Calculated properties

With r2SCAN, we obtain for Zn4SeS2Te in I-4 (+2% biaxial strain in the (100) plane, other dimensions held) (remark: without LO-TO splitting) a maximum zone-center phonon frequency (no LO-TO splitting) of 282 cm⁻¹.
With r2SCAN, we obtain for YAsS₂ in Cm, monoclinic (remark: without LO-TO splitting) a maximum zone-center phonon frequency (no LO-TO splitting) of 368 cm⁻¹.